Computed values

r²SCAN run on Ti6VSb2 in P-62m finished: average volume per atom = 18 Å^3/atom
r²SCAN run on C1 Ga2 O1 Ti4 in P-3m1 finished: CIE L* = 78, CIELAB a* = 1, yellowness (b*) = 7, chroma C* = 7
r²SCAN run on Ca2CrO4(IO3)2·H2O in P21/c finished: VB1–VB2 splitting = 0.00 eV
r²SCAN run on Ga3 Ir1 Ni1 Rh1 Ti3 in P-6 finished: shear modulus of elasticity = 89.9 GPa, elastic modulus (E) = 231 GPa, Poisson coefficient = 0.29, D_calc = 9.00 g/cc, bulk modulus (K) = 180 GPa, A^U = 0.04